[DFT-r2SCAN] InAlO3 (space group R3c), on the lattice of BiAlO3: mean distance to the nearest neighbour = 1.988 Å, mean distance from the In site to its 6 nearest neighbours = 2.241 Å
[DFT-PBEsol] K2NaLaF6 (space group P4/mcc): calculated band gap = 4.8 eV
[HISS] CoNi5In2 (space group I4/mmm, tetragonal) (remark: doubtful: the cell isn't fully relaxed): net magnetic moment = 0.8 μB per atom
[DFT-r2SCAN] InMgSb (space group R3m), -3.6% biaxial strain in the (0001) plane: strain normal to the (0001) plane = 4.146 %
[Stillinger-Weber (force field)] Cd3SSe2 (space group P3m1, trigonal), +1.2% uniaxial strain parallel to [0001]: volume = 27 Å³ per atom
[DFT-PBEsol] Mn5Fe2Ni3 (space group P4/mmm, tetragonal): calculated band gap = 0.0 eV
[DFT-r2SCAN] Rb2CuNiCl6 (space group P-3m1, trigonal): lattice constant a = 6.960 Å, lattice constant c = 5.903 Å, density = 3.392 g/cm³, mean distance to the nearest neighbour = 2.622 Å, shortest distance from Cl to its first shell of neighbours = 2.404 Å, longest distance from Cl to its first shell of neighbours = 2.426 Å
[SevenNet-0 (machine-learned potential)] CaInSeS (space group R3m, rhombohedral): lowest optical phonon at the zone centre (negative if imaginary) = 34.52 cm⁻¹
[DFT-PBEsol] Lu3ScGe4 (space group Cm, monoclinic), -2% (010) biaxial strain: energy relative to the unstrained cell = 10.42 meV/atom, mean in-plane stress, positive in tension = -4.276 GPa
[rVV10] C34H54Te2 (space group P-1) (remark: doubtful: the cell isn't fully relaxed): hole mass (harmonic mean over directions) = 1.685 m_e
[SOGGA] IrCo4Ni3 (space group C2/m): calculated band gap = 0.0 eV
[PET-OMat-S (machine-learned potential)] Sc3GeN (space group Pm-3m, cubic), at a pressure of 3 GPa: volume = 16 Å³ per atom
[DFT-HSE06] IrZn2Cu4 (space group R3m): density of states within about 0.2 eV of the Fermi level = 0.295 states/eV per atom
[DFT-PBEsol] SnGeSi8 (space group Imm2): formation energy = 0.1 eV per atom
[DFT-PBEsol] WC-type VC: net magnetic moment = 0.3 μB per atom
[vdW-DF2] YPd2Al (space group P6_3/mmc, hexagonal), +2% (0001) biaxial strain: density of states within about 0.2 eV of the Fermi level = 0.537 states/eV per atom